Calculated properties

Within r2SCAN, Ba$_{16}$InAl$_{31}$O$_{64}$ [P1] is found to have an atomic volume of 15.0 A^3/atom.
Within RPBE, TbPdSn(101) surface [Pnma] is found to have a H adsorption energy (RPBE) of -0.38 eV.
Within r2SCAN+rVV10, Li$_{3}$YS$_{3}$ [R-3] is found to have an atomic volume of 19.1 A^3/atom.
Within r2SCAN+rVV10, Ge3Te2Se [P3m1] is found to have a density of 5.96 g/cm³, an energy above the lowest-energy combination of other phases of 45 meV atom⁻¹ and an energy of cohesion of 3.38 eV atom⁻¹.
Within the study of a defect (r2SCAN+rVV10, against HSE06's band edges), interstitial P in Mg2TeSe [R3m] is found to have a ΔH$_{f}$ of the defect at E$_{F}$ = E$_{VBM}$ + E$_{g}$/2 in its most favorable growth limit of 2.42 eV and a formation energy of the interstitial with the Fermi level at midgap, referenced to the pure element of 2.42 eV.
SmAg3Te3 [R-3] was studied in the study of doping limits (r2SCAN+rVV10, against HSE06's band edges), where its n-type doping limit below the conduction band minimum equals 1.02 eV and its p-type doping limit above the VBM equals 0.03 eV.
CuInSnSe$_{4}$(100) surface [I-4] was studied in r2SCAN+rVV10, where its ionization potential (IP) equals 5.66 eV.
Ca$_{3}$Ga$_{2}$O$_{6}$ [P2$_{1}$/c] was studied in HSE06, where its atomic volume equals 14.0 A^3/atom.